DFT results

Q: What does DFT-r2SCAN give for trigonal CoNi₂Sn₃ (space group No. 164) (same cell size and shape as CoNi₂Al₃)?
A: The bulk modulus K is 458 GPa.

Q: What does PET-MAD-S 1.6 (machine-learned potential) give for TiGe3 (space group Cmcm)?
A: The bulk modulus K is 94 GPa.

Q: What does SevenNet-0 (machine-learned potential) give for rhombohedral Hf₃Ru₄Sb (space group No. 166)?
A: The bulk modulus K is 197 GPa.

Q: What does PET-OMat-S (machine-learned potential) give for tetragonal V₂RhCo (space group No. 123)?
A: The bulk modulus K is 210 GPa.

Q: What does MACE-MPA-0 (machine-learned potential) give for cubic TiTaFeRh (space group No. 216)?
A: The bulk modulus K is 185 GPa.

Q: What does PET-OMat-S (machine-learned potential) give for tetragonal Sc₄FePd (space group No. 123)?
A: The bulk modulus K is 67 GPa.

Task: estimate the DFT-PBEsol result for cubic MnIrCoGe (space group No. 216).
Answer: bulk modulus K 235 GPa

Q: What does SG4 give for cubic Hf₃Al (space group No. 223)?
A: The bulk modulus K is 115 GPa.

Q: What does MACE-MPA-0 (machine-learned potential) give for trigonal Mn₂Co₃Si (space group No. 164)?
A: The bulk modulus K is 184 GPa.

Task: estimate the DFT-HSE06 result for trigonal ordered SrCd₀.₅Zn₀.₅OTe (space group No. 156).
Answer: bulk modulus K 47 GPa

Task: estimate the DFT-r2SCAN result for cubic CoCu₃ (space group No. 221).
Answer: bulk modulus K 161 GPa

Task: estimate the DFT-r2SCAN result for rhombohedral Au₃NbS₃Se (space group No. 160) (same cell size and shape as Ag₃NbS₃Se).
Answer: bulk modulus K 27 GPa

Task: estimate the MACE-MPA-0 (machine-learned potential) result for orthorhombic PtPdCo₃ (space group No. 44).
Answer: bulk modulus K 199 GPa

Q: What does PET-OMAD-S (machine-learned potential) give for rhombohedral Cd₇Se₅Te₂ (space group No. 160)?
A: The bulk modulus K is 47 GPa.

Task: estimate the DFT-PBEsol result for trigonal CsCdIrCl₆ (space group No. 149).
Answer: bulk modulus K 18 GPa

Q: What does PET-OMat-S (machine-learned potential) give for NaFeSb2O6 (space group R3) (remark: not the ground state)?
A: The bulk modulus K is 43 GPa.

Task: estimate the DFT-PBEsol result for monoclinic NaSbTe₂ (space group No. 15).
Answer: bulk modulus K 21 GPa

Q: What does DFT-r2SCAN give for Pd2Pb3 (space group P63/mmc)?
A: The bulk modulus K is 78 GPa.

Task: estimate the DFT-PBEsol result for cubic ScPt₂Al (space group No. 225).
Answer: bulk modulus K 174 GPa

Q: What does Stillinger-Weber (force field) give for tetragonal ordered Cd₀.₂₅Zn₀.₇₅Se (space group No. 115)?
A: The bulk modulus K is 62 GPa.

Task: estimate the SevenNet-l3i5 (machine-learned potential) result for tetragonal BaLaTi₂S₅ (space group No. 123).
Answer: bulk modulus K 64 GPa

Task: estimate the DFT-r2SCAN result for trigonal IrCo₄Ag (space group No. 156).
Answer: bulk modulus K 203 GPa

Q: What does DFT-r2SCAN give for tetragonal ScZr₄TiPb₄ (space group No. 83)?
A: The bulk modulus K is 98 GPa.

Q: What does optB88-vdW give for rhombohedral tantalum ditelluride (space group No. 166)?
A: The bulk modulus K is 32 GPa.